Relaxed structures from a DFT study of interstitial O near the interface of HfO2/SiO2 on Si(110)

They can include metastable forms and reference structures, such as a clean host or a free molecule. Learned potentials proposed many of the starting structures, and made any amorphous part.

A periodic cell (H4Hf34O131Si122, charge -2), relaxed in r2SCAN:
291
Lattice="10.8885 0 0 0 11.549 0 -0.6497 0.8591 35.8661" pbc="T T T"
Si 2.402 5.856 0.172
Si 6.759 3.951 0.328
Si 8.023 5.992 0.267
Si 1.188 7.913 0.32
Si 6.716 7.969 0.252
Si 2.55 9.869 0.269
Si 7.918 10.029 0.325
Si 6.505 0.365 0.516
Si 8.108 2.043 0.5
Si 2.589 2.124 0.465
Si 1.116 3.936 0.522
Si 1.22 0.224 0.57
Si 3.927 5.961 2.064
Si 5.344 4.065 2.247
Si 5.301 7.903 2.169
Si 3.882 9.8 2.24
Si 9.343 9.86 2.245
Si 9.353 5.973 2.253
Si 10.729 7.917 2.276
Si 5.186 0.204 2.395
Si 9.445 2.085 2.392
Si 3.92 2.172 2.381
Si 10.702 4.044 2.43
Si 10.792 0.165 2.484
Si 2.587 5.983 4.093
Si 6.625 7.873 4.135
Si 6.655 0.183 4.235
Si 7.982 2.136 4.219
Si 6.665 4.085 4.193
Si 8.032 5.992 4.194
Si 1.205 7.898 4.198
Si 2.531 9.842 4.205
Si 7.993 9.787 4.175
Si 2.508 2.104 4.269
Si 1.222 4.075 4.289
Si 1.131 0.179 4.452
Si 5.291 0.198 6.147
Si 3.966 2.154 6.118
Si 9.353 2.188 6.127
Si 5.301 4.081 6.112
Si 3.91 5.978 6.075
Si 9.375 5.99 6.144
Si 5.296 7.871 6.076
Si 10.748 7.889 6.134
Si 3.969 9.794 6.092
Si 9.345 9.766 6.099
Si 10.733 4.08 6.2
Si 10.572 0.199 6.51
Si 1.471 0.196 8.042
O 9.686 0.21 8.034
Si 7.98 5.983 8.043
Si 6.604 7.89 8.028
Si 6.655 0.205 8.061
Si 8.018 2.146 8.095
Si 2.676 2.172 8.074
Si 1.224 4.037 8.134
Si 6.634 4.048 8.058
Si 2.575 5.967 8.063
Si 1.239 7.923 8.061
Si 2.69 9.784 8.068
Si 7.987 9.789 8.06
Si 10.566 11.733 9.552
Si 9.428 6 9.902
Si 9.409 2.165 10.045
Si 5.324 4.046 10.02
Si 3.915 5.933 10.043
Si -0.131 7.916 9.98
Si 5.264 7.869 9.971
Si 9.347 9.779 10.01
Si 5.287 11.756 9.974
Si 3.925 2.153 10.059
Si -0.153 4.086 10.076
Si 3.948 9.814 10.068
Si 0.997 11.725 11.612
Si 2.332 2.116 11.848
Si 6.864 4.033 11.829
Si 8.117 5.994 11.815
Si 6.71 7.858 11.806
Si 1.262 7.883 11.881
Si 6.695 11.773 11.856
Si 8.123 2.074 12.003
Si 2.547 5.946 12
Si 8.033 9.805 11.964
Si 2.483 9.899 11.964
Si 1.055 4.065 12.125
Si 5.362 4.099 13.535
Si 5.163 0.443 13.599
Si 3.814 2.335 13.585
Si 5.368 8.007 13.686
Si 4.084 9.936 13.725
Si -0.09 11.706 13.668
Si 4.061 6.007 13.816
Si 9.314 5.998 13.819
Si -0.061 7.799 13.782
Si 9.497 9.7 13.844
Si 9.256 1.889 14.11
Si 10.472 3.987 14.146
O 1.257 11.823 14.688
H 5.858 0.706 14.867
H 8.323 6.217 14.915
O 6.34 8.336 14.988
O 3.276 2.762 15.141
O 5.624 3.943 15.22
O 0.853 7.833 15.203
O 3.489 5.469 15.318
O 8.768 9.347 15.312
O 8.269 1.48 15.423
O 3.848 9.752 15.378
O 0.283 4.223 15.678
Si 4.093 4.018 15.834
Si 7.28 9.232 15.926
O 6.843 10.786 16.146
Si 1.248 11.539 16.256
O 0.416 10.165 16.473
Si 7.616 0.59 16.617
Si 0.934 8.634 16.585
Si 3.447 9.935 16.899
O 0.495 1.171 17.011
O 2.681 11.366 16.985
Si -0.107 4.505 17.198
O 2.43 8.694 17.216
O 4.04 3.913 17.442
O 9.432 5.402 17.372
O 7.201 8.495 17.363
O 6.535 1.421 17.535
O -0.023 7.998 17.705
O 8.778 11.659 17.665
O 1.084 5.247 18.028
O 10.42 3.188 18.071
O 4.539 9.939 18.11
Si 0.474 1.936 18.402
Si 8.659 5.762 18.718
O 7.066 5.878 18.66
O 1.936 2.317 19.021
Si 6.519 1.802 19.11
O 8.989 7.338 19.184
Hf 6.861 7.942 19.169
Si 10.494 8.004 19.249
Hf 3.648 3.716 19.336
O 7.32 3.162 19.362
Hf 9.128 11.139 19.497
Si 1.261 5.549 19.627
O -0.106 1.019 19.653
O 4.776 7.909 19.668
Si 4.227 9.487 19.651
O 5.008 2.062 19.758
O 2.848 5.593 19.874
O 7.716 9.623 19.903
O 7.258 0.615 19.988
O 0.585 6.982 20.028
O 10.386 9.445 19.985
O 9.009 4.994 20.106
O 2.729 9.797 20.128
O 0.595 4.368 20.508
O 5.027 4.775 20.501
Hf 7.004 4.558 20.728
O 5.219 10.124 20.761
O 6.695 6.719 21.026
Hf 1.614 1.48 21.07
O 2.998 2.966 21.149
Hf 4.482 6.633 21.4
O 9.038 11.297 21.547
Hf 6.91 10.764 21.605
O 3.179 12.036 21.782
Hf 10.099 4.668 21.933
Hf 4.593 2.11 21.972
O 3.086 7.965 22.02
O 0.727 11.208 21.997
O 6.391 3.066 22.068
O 9.541 7.447 22.103
Hf 2.488 10.003 22.131
Hf 9.989 9.435 22.235
O 8.074 5.025 22.544
O 7.796 9.217 22.62
O 5.658 12.014 22.63
O 9.448 2.878 22.688
O 1.016 2.171 22.832
O 3.4 5.578 22.803
Hf 7.725 7.129 22.816
O 0.945 8.787 22.946
O 0.517 5.557 23.011
O 5.599 7.41 23.108
Hf 10.141 0.881 23.225
Hf 1.785 6.988 23.454
O 3.757 2.89 23.731
Hf 7.582 2.917 23.749
O 3.78 10.029 23.756
O 8.235 0.98 23.893
O 9.804 10.498 23.901
O 5.975 4.69 24.451
Hf 4.009 4.831 24.534
Hf 4.872 8.501 24.619
O 6.279 10.137 24.629
Hf 4.963 11.688 24.575
Hf 1.904 2.298 24.745
O 6.051 1.881 24.795
O 8.332 6.727 24.757
O 3.325 7.137 24.84
O 0.185 1.155 25.012
O 3.122 0.772 25.261
O 2.073 4.281 25.271
O 0.684 6.817 25.367
Hf 8.272 10.55 25.397
O 7.957 3.528 25.65
Hf 7.144 5.455 26.017
O 5.863 7.095 26.001
O 9.694 9.215 25.997
Hf 9.793 7.338 26.123
O 8.873 12.036 26.481
O 3.887 5.421 26.647
O 4.503 9.249 26.603
O 5.261 11.818 26.638
Hf 6.439 2.351 26.739
Hf 1.743 5.68 26.806
O 1.594 2.057 26.892
Hf -0.109 12.078 27.049
O 7.362 9.849 27.066
O 4.394 2.578 27.177
O 8.571 6.146 27.335
Hf 3.252 0.804 27.42
O 6.228 4.283 27.408
O 1.737 10.846 27.378
Hf 4.454 7.348 27.461
O 0.137 4.673 27.564
O 2.441 7.552 27.609
Hf 5.724 10.215 27.927
O -0.131 7.422 27.987
Hf 1.113 9.047 28.266
Hf 4.392 4.186 28.424
O 6.804 1.652 28.518
O -0.441 1.767 28.481
O 2.452 4.56 28.477
O -0.514 10.457 28.456
Hf 1.03 3.048 28.718
O 5.358 8.505 28.936
Hf 9.764 5.679 28.986
O 4.893 6.066 29.026
O 4.295 11.45 29.02
O 2.63 1.839 29.268
O 8.021 11.297 29.637
O 8.245 4.629 29.729
Si 9.488 10.636 29.815
Si 7.302 1.165 29.965
O 0.186 4.357 30.126
O 1.726 8.978 30.072
O 4.69 3.3 30.302
O 9.175 9.162 30.291
Hf 4.102 1.151 30.612
O 8.339 2.198 30.616
O 9.739 6.75 30.644
Hf 5.349 7.213 30.644
O -0.492 11.474 30.846
O 6.029 0.914 30.918
O 7.217 7.526 31.04
Si 8.168 3.745 31.075
Si 8.776 7.907 31.207
O 3.983 8.406 31.355
Si 2.387 8.481 31.489
O 0.418 2.308 31.582
Si 0.053 3.895 31.699
Si 5.184 4.037 31.721
O 4.817 5.586 31.705
O 6.783 3.899 31.88
O 1.802 7.021 31.867
Si -0.231 0.892 32.104
O 9.39 4.082 32.105
O 3.292 11.745 32.107
O 1.114 4.649 32.644
O 8.998 8.366 32.736
O 1.984 9.495 32.664
O 4.41 3.066 32.786
O 9.281 1.12 32.904
Si 2.275 11.013 33.144
O 0.863 11.781 33.065
Si 1.287 6.197 33.16
O -0.195 6.629 33.593
Si 9.587 7.691 34.071
Si 4.355 3.034 34.437
O 2.269 6.425 34.438
Si 8.968 1.15 34.494
O 2.745 10.947 34.692
O 8.424 6.892 34.848
O 8.146 2.493 34.888
O 2.811 3.048 34.903
O 5.13 4.392 34.896
H 5.175 8.799 34.915
O 8.18 11.326 34.86
O 5.047 1.668 34.971
O -0.604 8.838 34.965
O -0.49 1.244 35.196
H -0.468 4.629 35.236

A periodic cell (H4Hf34O131Si122, charge -2), relaxed in r2SCAN:
291
Lattice="10.8885 0 0 0 11.549 0 -0.6497 0.8591 35.8661" pbc="T T T"
Si 2.368 5.858 0.194
Si 2.496 9.874 0.242
Si 6.727 3.965 0.336
Si 8.001 5.996 0.267
Si 1.149 7.912 0.316
Si 6.687 7.974 0.26
Si 7.884 10.038 0.339
Si 1.193 0.245 0.537
Si 6.471 0.379 0.523
Si 2.552 2.148 0.466
Si 8.078 2.057 0.5
Si 1.072 3.955 0.6
Si 3.885 5.963 2.092
Si 5.249 7.924 2.161
Si 3.831 9.807 2.203
Si 5.314 4.071 2.258
Si 9.321 5.976 2.258
Si 10.705 7.917 2.28
Si 9.317 9.857 2.258
Si 5.125 0.204 2.38
Si 10.747 0.181 2.438
Si 9.41 2.106 2.399
Si 3.885 2.19 2.378
Si 10.683 4.057 2.539
Si 2.568 5.98 4.141
Si 7.925 6.032 4.141
Si 6.57 7.933 4.123
Si 6.582 0.156 4.213
Si 7.896 2.086 4.185
Si 6.622 4.075 4.21
Si 1.173 7.892 4.208
Si 2.544 9.799 4.199
Si 7.98 9.812 4.191
Si 1.232 0.196 4.295
Si 2.523 2.172 4.3
Si 1.172 4.095 4.454
Si 10.703 0.194 6.146
Si 9.247 2.055 6.088
Si 3.939 6.008 6.086
Si 9.243 6.064 6.061
Si 5.286 7.916 6.091
Si 10.719 7.895 6.139
Si 3.919 9.817 6.127
Si 9.349 9.812 6.133
Si 5.275 0.189 6.153
Si 3.952 2.13 6.163
Si 5.29 4.072 6.152
Si 10.429 4.065 6.217
O 10.703 4.022 7.812
Si 1.236 0.209 8.006
Si 7.982 6.026 8.046
Si 1.234 7.911 8.048
Si 6.601 7.914 8.044
Si 6.627 0.193 8.081
Si 2.657 2.071 8.094
Si 7.992 2.104 8.094
Si 6.67 4.062 8.074
Si 2.659 6.045 8.058
Si 2.581 9.831 8.071
Si 7.984 9.813 8.066
Si 2.173 4.065 9.166
Si -0.117 4.057 9.541
Si 9.479 5.976 9.88
Si -0.159 11.731 9.864
Si 9.468 2.141 9.97
Si 5.351 4.027 10.029
Si -0.107 7.913 9.969
Si 5.294 7.893 9.997
Si 3.948 9.824 10.038
Si 9.393 9.816 9.968
Si 5.322 11.73 10.034
Si 3.952 2.126 10.052
Si 3.95 5.921 10.053
Si 1.176 11.759 11.745
Si 2.352 2.243 11.826
Si 6.932 4.029 11.809
Si 8.188 5.986 11.807
Si 6.794 7.883 11.781
Si 1.293 7.86 11.876
Si 6.764 11.769 11.877
Si 8.199 2.074 11.968
Si 2.531 5.886 11.98
Si 8.107 9.824 11.958
Si 2.549 9.851 11.965
Si 0.896 4.087 12.052
Si 5.418 4.102 13.516
Si 5.194 0.461 13.589
Si 3.845 2.36 13.56
Si 5.424 7.996 13.656
Si 4.149 9.933 13.719
Si -0.081 11.708 13.697
Si 4.085 6.002 13.767
Si 9.362 5.97 13.826
Si -0.021 7.776 13.789
Si 9.555 9.683 13.841
Si 9.297 1.918 14.11
Si 10.568 3.98 14.168
O 1.284 11.81 14.695
H 5.843 0.729 14.882
H 8.355 6.228 14.9
O 6.369 8.322 14.982
O 3.327 2.773 15.126
O 5.671 3.955 15.205
O 0.898 7.822 15.209
O 3.546 5.485 15.292
O 8.791 9.352 15.294
O 8.289 1.475 15.403
O 3.896 9.753 15.37
O 0.329 4.203 15.73
Si 4.138 4.035 15.815
Si 7.306 9.231 15.911
O 6.862 10.784 16.129
Si 1.275 11.529 16.263
O 0.449 10.152 16.487
Si 7.635 0.59 16.598
Si 0.976 8.622 16.59
Si 3.488 9.934 16.889
O 0.516 1.162 17.012
O 2.715 11.362 16.98
Si -0.086 4.492 17.231
O 2.477 8.691 17.21
O 4.069 3.931 17.428
O 9.458 5.399 17.388
O 7.229 8.501 17.355
O 6.556 1.422 17.522
O 0.029 7.981 17.718
O 8.792 11.657 17.655
O 10.425 3.175 18.101
O 1.106 5.228 18.067
O 4.572 9.943 18.109
Si 0.486 1.924 18.403
Si 8.677 5.765 18.723
O 7.084 5.879 18.659
O 1.95 2.312 19.017
Si 6.533 1.802 19.097
O 9.007 7.342 19.179
Hf 6.873 7.942 19.155
Hf 3.659 3.715 19.316
Si 10.516 7.998 19.254
O 7.334 3.16 19.36
Hf 9.137 11.134 19.487
Si 4.241 9.486 19.644
O -0.087 1.003 19.653
O 5.018 2.063 19.741
Si 1.274 5.543 19.66
O 4.787 7.907 19.659
O 2.864 5.596 19.9
O 7.726 9.621 19.902
O 7.267 0.612 19.978
O 10.399 9.441 19.985
O 9.021 4.999 20.115
O 0.591 6.974 20.054
O 2.741 9.795 20.117
O 0.609 4.359 20.538
O 5.039 4.768 20.488
Hf 7.013 4.556 20.724
O 5.227 10.12 20.762
O 6.698 6.716 21.022
Hf 1.622 1.484 21.066
O 3.009 2.967 21.139
Hf 4.481 6.625 21.383
O 9.047 11.295 21.541
Hf 6.918 10.765 21.598
O 3.186 12.035 21.773
Hf 10.101 4.672 21.946
Hf 4.601 2.109 21.959
O 3.089 7.961 22.013
O 0.736 11.208 21.997
O 6.398 3.063 22.064
O 9.542 7.445 22.106
Hf 2.493 10.001 22.119
Hf 9.993 9.431 22.23
O 8.073 5.024 22.548
O 7.8 9.219 22.62
O 5.662 12.012 22.624
O 9.452 2.878 22.696
O 1.02 2.168 22.831
O 3.403 5.577 22.802
Hf 7.722 7.129 22.81
O 0.95 8.787 22.941
O 0.518 5.56 23.024
O 5.6 7.408 23.105
Hf 10.144 0.877 23.217
Hf 1.791 6.991 23.45
O 3.758 2.883 23.726
Hf 7.585 2.912 23.746
O 3.781 10.027 23.748
O 8.235 0.973 23.887
O 9.807 10.495 23.897
O 5.972 4.684 24.448
Hf 4.007 4.821 24.527
Hf 4.872 8.498 24.611
O 6.277 10.135 24.626
Hf 4.963 11.685 24.566
Hf 1.903 2.292 24.739
O 6.051 1.877 24.791
O 8.326 6.729 24.756
O 3.322 7.14 24.841
O 0.182 1.149 25.009
O 3.12 0.763 25.257
O 2.07 4.274 25.268
O 0.68 6.817 25.37
Hf 8.272 10.546 25.385
O 7.953 3.523 25.65
Hf 7.14 5.453 26.01
O 5.858 7.091 25.999
O 9.7 9.216 25.996
Hf 9.787 7.338 26.119
O 8.864 12.03 26.478
O 3.88 5.418 26.644
O 4.501 9.246 26.6
O 5.26 11.815 26.634
Hf 6.432 2.35 26.734
Hf 1.739 5.676 26.799
O 1.588 2.048 26.886
Hf -0.116 12.07 27.042
O 7.361 9.834 27.053
O 4.383 2.573 27.171
O 8.566 6.14 27.331
Hf 3.245 0.795 27.41
O 6.218 4.281 27.401
O 1.726 10.839 27.377
Hf 4.447 7.346 27.454
O 0.131 4.667 27.56
O 2.433 7.549 27.608
Hf 5.727 10.209 27.918
O -0.142 7.415 27.987
Hf 1.1 9.039 28.263
Hf 4.384 4.181 28.416
O 6.781 1.663 28.522
O -0.449 1.759 28.477
O 2.445 4.555 28.474
O 10.361 10.451 28.455
Hf 1.022 3.042 28.704
O 5.352 8.503 28.935
Hf 9.755 5.669 28.977
O 4.885 6.061 29.021
O 4.285 11.44 29.014
O 2.616 1.829 29.261
O 7.992 11.292 29.616
O 8.234 4.62 29.721
Si 9.457 10.625 29.801
Si 7.279 1.161 29.962
O 0.174 4.34 30.127
O 1.694 8.955 30.076
O 4.666 3.291 30.301
O 9.128 9.149 30.266
Hf 4.082 1.14 30.6
O 8.321 2.188 30.615
O 9.726 6.742 30.636
Hf 5.331 7.208 30.638
O -0.536 11.456 30.849
O 6.01 0.907 30.92
Si 8.148 3.738 31.067
O 7.199 7.504 31.053
Si 8.758 7.895 31.194
O 3.955 8.388 31.353
Si 2.359 8.463 31.493
O 0.386 2.29 31.596
Si 0.029 3.879 31.698
Si 5.161 4.033 31.714
O 4.795 5.582 31.698
O 6.761 3.893 31.87
O 1.772 7.009 31.892
Si -0.273 0.877 32.104
O 9.367 4.075 32.101
O 3.251 11.748 32.096
O 1.083 4.632 32.656
O 9.001 8.366 32.718
O 1.961 9.485 32.664
O 4.387 3.078 32.794
O 9.235 1.105 32.902
Si 2.24 11.008 33.13
O 0.816 11.758 33.069
Si 1.252 6.177 33.177
O -0.231 6.603 33.616
Si 9.552 7.681 34.062
Si 4.325 3.055 34.441
Si 8.926 1.161 34.488
O 2.226 6.399 34.464
O 2.713 10.948 34.681
O 8.364 6.901 34.822
O 8.094 2.5 34.88
O 2.78 3.082 34.911
O 5.101 4.41 34.904
H 5.167 8.798 34.908
O 8.158 11.334 34.885
O 5.011 1.688 34.982
O 10.242 8.823 34.97
O -0.529 1.292 35.181
H -0.563 4.66 35.354

A periodic cell (H4Hf34O131Si122), relaxed in r2SCAN:
291
Lattice="10.8885 0 0 0 11.549 0 -0.6497 0.8591 35.8661" pbc="T T T"
Si 2.39 5.845 0.15
Si 6.707 7.971 0.241
Si 2.545 9.866 0.236
Si 6.756 3.958 0.329
Si 8.02 5.998 0.253
Si 1.185 7.911 0.299
Si 7.902 10.034 0.324
Si 1.227 0.224 0.548
Si 6.495 0.375 0.514
Si 8.099 2.047 0.507
Si 2.579 2.134 0.454
Si 1.094 3.936 0.515
Si 3.911 5.95 2.057
Si 5.281 7.892 2.15
Si 9.351 5.989 2.243
Si 3.883 9.8 2.213
Si 5.348 4.063 2.256
Si 10.733 7.923 2.263
Si 9.332 9.855 2.251
Si 5.174 0.209 2.391
Si 10.773 0.176 2.448
Si 9.436 2.099 2.409
Si 3.914 2.176 2.373
Si 10.696 4.056 2.433
Si 2.59 5.988 4.099
Si 6.587 7.872 4.12
Si 6.633 0.19 4.234
Si 6.698 4.095 4.184
Si 8.031 6.011 4.178
Si 1.187 7.891 4.196
Si 2.563 9.795 4.189
Si 7.938 9.779 4.152
Si 1.239 0.179 4.321
Si 7.995 2.122 4.258
Si 2.543 2.163 4.287
Si 1.208 4.091 4.298
Si 4.032 2.228 6.11
Si 5.356 4.139 6.097
Si 3.919 6.014 6.076
Si 9.365 5.959 6.128
Si 5.279 7.919 6.078
Si 10.73 7.87 6.133
Si 9.258 9.717 6.087
Si 3.924 9.838 6.121
Si 10.593 11.615 6.085
Si 5.281 0.224 6.15
Si 9.381 2.102 6.185
Si 10.751 4.05 6.228
O 1.671 1.329 7.962
Si 8.003 5.994 8.043
Si 6.591 7.881 8.026
Si 0.955 11.432 8.011
Si 6.634 0.206 8.068
Si 8.004 2.13 8.103
Si 2.79 2.487 8.067
Si 6.659 4.068 8.061
Si 1.249 4.219 8.145
Si 2.606 6.074 8.064
Si 1.203 7.924 8.061
Si 2.581 9.786 8.068
Si 7.949 9.79 8.064
Si 9.414 5.978 9.921
Si 10.586 11.623 9.928
Si 9.417 2.105 10.003
Si 5.366 4.09 10.035
Si 3.923 5.965 10.042
Si -0.148 7.903 9.984
Si 5.247 7.912 9.964
Si 9.262 9.738 10.027
Si 3.902 9.852 10.041
Si 5.272 11.776 9.982
Si 3.97 2.212 10.062
Si -0.139 4.064 10.066
Si 1.117 11.731 11.738
Si 2.363 2.178 11.827
Si 6.883 4.044 11.849
Si 8.107 6.015 11.832
Si 6.672 7.862 11.813
Si 1.244 7.877 11.886
Si 6.67 11.779 11.867
Si 8.126 2.065 11.983
Si 2.546 5.95 11.994
Si 7.983 9.801 11.994
Si 2.521 9.854 11.985
Si 1.031 4.079 12.133
Si 5.36 4.098 13.543
Si 5.15 0.449 13.618
Si 3.812 2.338 13.592
Si 5.359 7.998 13.709
Si -0.117 11.717 13.707
Si 4.052 6.003 13.824
Si 9.302 6.012 13.834
Si -0.059 7.797 13.805
Si 4.099 9.933 13.765
Si 9.491 9.692 13.858
Si 9.235 1.901 14.122
Si 10.454 3.997 14.168
O 1.25 11.846 14.679
H 5.853 0.736 14.872
H 8.306 6.229 14.922
O 6.362 8.329 14.97
O 3.257 2.769 15.124
O 5.606 3.938 15.215
O 0.868 7.83 15.2
O 3.473 5.459 15.305
O 8.765 9.338 15.308
O 8.245 1.48 15.403
O 3.862 9.734 15.396
O 0.27 4.231 15.673
Si 4.076 4.013 15.851
Si 7.276 9.232 15.943
O 6.841 10.792 16.105
Si 1.253 11.549 16.257
O 0.427 10.166 16.42
Si 7.612 0.586 16.627
Si 0.934 8.637 16.591
Si 3.45 9.936 16.924
O 0.496 1.175 17.002
O 2.694 11.373 16.959
Si -0.119 4.51 17.207
O 2.427 8.7 17.219
O 4.022 3.903 17.44
O 9.416 5.401 17.356
O 7.189 8.499 17.364
O 6.529 1.417 17.528
O 8.785 11.649 17.641
O -0.043 8.016 17.69
O 1.074 5.261 18.011
O 10.414 3.182 18.054
O 4.541 9.948 18.121
Si 0.472 1.936 18.405
O 7.056 5.887 18.641
Si 8.647 5.763 18.71
O 1.932 2.315 19.015
Si 6.512 1.804 19.112
O 8.986 7.337 19.172
Hf 6.854 7.939 19.192
Si 10.485 8.008 19.245
O 7.311 3.167 19.344
Hf 3.648 3.718 19.359
Hf 9.118 11.137 19.5
O -0.112 1.013 19.641
Si 1.259 5.555 19.617
O 4.774 7.911 19.666
Si 4.231 9.49 19.669
O 5.003 2.06 19.754
O 2.846 5.591 19.857
O 7.714 9.625 19.894
O 7.256 0.613 19.976
O 0.593 6.994 20.006
O 10.383 9.451 19.972
O 9.003 4.991 20.091
O 2.732 9.808 20.129
O 0.587 4.374 20.488
O 5.027 4.78 20.503
Hf 7.003 4.553 20.728
O 5.229 10.12 20.771
O 6.704 6.721 21.016
Hf 1.613 1.468 21.074
O 2.995 2.963 21.146
Hf 4.487 6.639 21.416
O 9.038 11.299 21.539
Hf 6.916 10.768 21.62
O 3.18 12.035 21.79
Hf 10.1 4.666 21.929
Hf 4.592 2.111 21.986
O 3.088 7.968 22.018
O 0.726 11.205 21.992
O 6.394 3.063 22.06
O 9.548 7.447 22.089
Hf 2.491 10.001 22.142
Hf 9.996 9.435 22.233
O 8.078 5.027 22.535
O 7.802 9.214 22.608
O 5.659 12.016 22.631
O 9.449 2.877 22.683
O 1.017 2.169 22.828
O 3.402 5.577 22.799
Hf 7.737 7.128 22.815
O 0.948 8.786 22.948
O 0.521 5.552 23.002
O 5.606 7.407 23.103
Hf 10.141 0.883 23.229
Hf 1.784 6.985 23.456
O 3.758 2.894 23.729
Hf 7.583 2.916 23.748
O 3.785 10.025 23.76
O 8.233 0.978 23.888
O 9.799 10.495 23.895
O 5.981 4.69 24.444
Hf 4.015 4.837 24.537
Hf 4.881 8.497 24.621
O 6.289 10.132 24.622
Hf 4.971 11.684 24.579
Hf 1.907 2.3 24.744
O 6.051 1.883 24.793
O 8.338 6.74 24.755
O 3.332 7.129 24.836
O 0.186 1.153 25.011
O 3.129 0.772 25.257
O 2.078 4.282 25.271
O 0.685 6.818 25.363
Hf 8.28 10.546 25.403
O 7.963 3.526 25.646
Hf 7.153 5.454 26.013
O 5.866 7.09 25.999
O 9.724 9.23 26.008
Hf 9.799 7.349 26.123
O 8.869 12.037 26.485
O 3.89 5.421 26.649
O 4.513 9.245 26.602
O 5.274 11.814 26.638
Hf 6.448 2.351 26.738
Hf 1.746 5.683 26.805
O 1.597 2.052 26.884
Hf -0.109 12.071 27.048
O 7.372 9.827 27.063
O 4.399 2.573 27.174
O 8.578 6.148 27.333
Hf 3.256 0.8 27.41
O 6.23 4.284 27.4
O 1.738 10.843 27.375
Hf 4.461 7.344 27.461
O 0.139 4.669 27.562
O 2.449 7.554 27.607
Hf 5.736 10.208 27.922
O -0.12 7.414 27.986
Hf 1.119 9.047 28.26
Hf 4.394 4.183 28.414
O 6.801 1.666 28.527
O -0.432 1.755 28.488
O 2.455 4.562 28.475
O -0.509 10.453 28.464
Hf 1.035 3.046 28.698
O 5.362 8.504 28.942
Hf 9.77 5.675 28.976
O 4.899 6.061 29.028
O 4.297 11.441 29.015
O 2.635 1.838 29.259
O 8.019 11.3 29.632
O 8.25 4.627 29.729
Si 9.481 10.63 29.811
Si 7.301 1.167 29.966
O 0.189 4.341 30.127
O 1.728 8.98 30.074
O 4.686 3.295 30.303
O 9.154 9.156 30.283
Hf 4.103 1.143 30.59
O 8.341 2.193 30.628
O 9.749 6.743 30.646
Hf 5.351 7.213 30.638
O 6.029 0.914 30.923
O -0.503 11.454 30.863
Si 8.168 3.744 31.072
O 7.218 7.506 31.059
Si 8.777 7.895 31.194
O 3.985 8.401 31.368
Si 2.39 8.483 31.484
O 0.417 2.297 31.611
Si 0.049 3.885 31.695
Si 5.185 4.042 31.707
O 4.812 5.587 31.71
O 6.783 3.9 31.882
O 1.796 7.025 31.874
Si -0.238 0.882 32.106
O 9.389 4.079 32.111
O 3.277 11.761 32.105
O 1.105 4.642 32.653
O 9.012 8.361 32.727
O 1.984 9.491 32.671
O 4.415 3.084 32.797
O 9.272 1.115 32.914
Si 2.267 11.015 33.125
O 0.843 11.769 33.093
Si 1.288 6.188 33.15
O -0.179 6.626 33.639
Si 9.585 7.689 34.059
Si 4.351 3.049 34.428
O 2.275 6.404 34.443
Si 8.955 1.153 34.488
O 2.749 10.951 34.685
O 8.417 6.894 34.847
O 8.136 2.495 34.906
O 2.809 3.065 34.914
O 5.117 4.402 34.922
H 5.163 8.808 34.908
O 8.171 11.331 34.879
O 5.033 1.683 34.988
O -0.63 8.838 34.981
O -0.517 1.256 35.22
H -0.513 4.614 35.253
